First-principles data

At the r2SCAN-D4//ωB97X-D3(BJ) level, gaseous C2F5Cl (name: chloropentafluoroethane) shows an IE_ad of 11.44 eV.
According to DD-PBE0, a single N-for-O substitution in an amorphous InGaZnO₄ model obtained by cooling at 3 K ps⁻¹ (at an O site originally bonded to Zn at 1.99 Å, In at 2.03 Å, In at 2.05 Å) (remark: a learned potential made the glass; not checked against measurements, and a related check on crystals missed; one site in one model) has an energy of reaction of ½N₂ with the oxygen vacancy of charge 0 to give a filled site of charge -1 (Fermi level at the bottom of the conduction band, negative if energetically favourable) of 0.63 eV and an energy of reaction of ½N₂ with the oxygen vacancy of charge +2 to give a filled site of charge -1 (Fermi level at the bottom of the conduction band, negative if energetically favourable) of -1.02 eV.
At the PBE0-D3(BJ)//ωB97X-D3(BJ) level, the gas-phase dissociative ionization e⁻ + ZnH(NMe2) → Zn(NMe2)⁺ + H + 2 e⁻ (remark: not checked against measurements) shows a thermochemical threshold at 0 K of 10.48 eV.
At the r2SCAN level, substitutional N on the O site in amorphous In-Zn-O (In:Zn = 1:1) (charge +1, as N bonded to an O, with O bonded to In at 2.12 Å, In at 2.27 Å, and N bonded to Zn at 1.99 Å, Zn at 2.01 Å, In at 2.15 Å) (remark: a learned potential made the glass) shows a bond length d(O-N) of 1.484 Å, a harmonic wavenumber of the highest localised defect vibration (host immobilised) of 830 cm^-1, a q_Bader of that O of -0.87 e and a q_Bader of that N of -0.83 e.
At the transition-state theory on r2SCAN+rVV10 level, the reaction C2H2(g) → C2H2* (addition to dangling bonds; one C atom bonds to each site) at two neighbouring top atoms (bare C and bare C) on otherwise hydrogen-covered 4H-SiC(0001̄) (0.98 nm² cell) (remark: this method missed its lab check on barriers; a spin crossing wasn't calculated; its electronic state is in doubt) shows a log10(rate/s⁻¹) per free site from the gas at 1 Torr, 1100 °C of 3.9, a log10(rate/s⁻¹) per free site from the gas at 1 Torr, 1350 °C of 3.9 and a log10(rate/s⁻¹) per free site from the gas at 1 Torr, 1600 °C of 4.0.
According to scalar-relativistic ωB97M-V, the isolated neutral B–Ta diatomic system (lowest electronic state found, relative to the separate atoms) (remark: not checked against measurements) has an interatomic potential at 0.45 Å of 781.8 eV, an interatomic potential at 0.5 Å of 569.1 eV and an interatomic potential at 0.6 Å of 319.3 eV.
At the r2SCAN+rVV10 level, adsorbed POCl₃ on alpha-cristobalite SiO₂(101), 4.9 single SiOH/nm² (coverage 0.61 per nm², intact) (remark: this method missed its lab check) shows an E_slab+ads − E_slab − E_ads,free of -0.67 eV.
According to PBEsol + Landauer transport, H at the Σ7 (0001) twist grain boundary in hcp Ru (interstitial, 2.26 solute atoms per nm²) (remark: the same calculation in r2SCAN missed its lab check on pure metals' clean boundaries; may not be converged) has an increase in resistance-area product over the clean boundary of 0.014 fΩ m², an area-specific resistance of 0.639 fΩ m², a mean reflection coefficient for electrons of 51.7 % and an area-normalized Landauer conductance of 0.8093 ×10¹⁵ S/m².
At the PBEsol on HSE06 geometries level, N(O) in zircon-type HfSiO₄ (charge 0, spin 1/2, about Cs symmetry, nucleus: Hf with 7 O at 2.10 to 2.29 Å and 1 N at 2.16 Å, 2.16 Å from the atom with the most spin) (remark: the isotropic part lacks core polarization) shows an A_iso(¹⁷⁷Hf) of -20.2 MHz and a ¹⁷⁷Hf dipolar HFC A_dip (A∥ = A_iso + 2A_dip) of -0.94 MHz.
According to LAK on r2SCAN geometries, an O atom (bonded to 3 In and 1 Zn; 2.74 Å from the defect) at an O vacancy holding two H (charge 0; as two H on metals; the missing O was bonded to 1 In and 3 Zn; nearest metals Zn at 2.1 Å, Zn at 2.1 Å, Zn at 2.3 Å, In at 2.3 Å and Zn at 3.2 Å) in amorphous In-Zn mixed oxide with a molar In-to-Zn ratio of 1:3 (remark: such values missed their lab check; a learned potential made the glass) has a C_Q (e²qQ/h) of ¹⁷O of 2.40 MHz.
According to transition-state theory with Eckart tunneling on PBE0-D3(BJ)//ωB97X-D3(BJ), the gas-phase reaction Si(CH3)3(N(CH3)2) + SiH3OH → Si(CH3)3(OSiH3) + HN(CH3)2 (second reactant: a molecular model of a lone silanol, in its smallest model; surface modeled: silica) (remark: not checked against measurements) has a log10 of the bimolecular rate constant in cm³/(molecule·s) at 100 °C (high-pressure limit) of -21.6, a log10 of the bimolecular rate constant in cm³/(molecule·s) at 200 °C (high-pressure limit) of -20.4, a log10 of the bimolecular rate constant in cm³/(molecule·s) at 300 °C (high-pressure limit) of -19.6 and a log10 of the bimolecular rate constant in cm³/(molecule·s) at 400 °C (high-pressure limit) of -19.0.
According to HSE06 ΔSCF on r2SCAN+rVV10 geometries, a surface Ti atom (bonded to 6 O; 1.9 Å below the surface's top heavy atom; one of 8 alike) of bare tetragonal SrTiO3(001), SrO-ended (remark: its lab check passed, but had no case like this; the real surface's full reconstruction is left out; its calibration, in a metal, may not carry over; less sure for a transition metal in a compound) has an E_B(Ti 2p3/2) (E_vac = 0, calibrated to one experimental line) of 459.83 eV.
According to r2SCAN+rVV10//rev-vdW-DF2, the (211) face of Al₃Ti (I4/mmm, tetragonal) (outer planes as cut: Al/Al/Ti/Al at depths of 0.0/0.4/0.8/1.3 Å, axes: 3.8 × 3.8 × 8.6 Å) (remark: not checked against measurements; the surface reconstructs far from this termination) has an E_surf (at mid-range chemical potentials) of 2.20 J m⁻².
At the HSE06 level, polar orthorhombic (Pca21) HfO2 with Ba on 3.12% of the cation sites and Nb on 6.25% of the cation sites (stress-free, one quasi-random Hf29Nb2BaO64 cell) shows a mean static k value at fixed strain of 23.4, a static dielectric constant along the long a axis at fixed strain of 20.4, a static dielectric constant along b at fixed strain of 26.1 and a static k value along the polar c axis at fixed strain of 23.8.
According to r2SCAN+rVV10, SiMe3Cl adsorbed on diamond(100)-(2×1), with one H on each dimer atom (coverage 0.99 per nm², intact) has a surface preparation energy (distortion to the adsorption geometry) of 0.00 eV, an energy cost of distorting the adsorbate from its free geometry to its adsorbed geometry of 0.00 eV, a ΔE_int of the deformed adsorbate and slab of -0.35 eV and an E_ads,nl (nonlocal dispersion part of the adsorption energy) of -0.29 eV.
At the PBEsol ΔSCF on r2SCAN geometries level, Ruᵢ in α-Al₂O₃ (charge -2, atom: Al with 4 O at 1.78 to 2.32 Å and 1 Ru at 2.18 Å, 2.2 Å from the defect) (remark: such values missed their lab check, which had only other elements) shows a ΔBE(Al 2p) vs. defect-free bulk of -2.31 eV.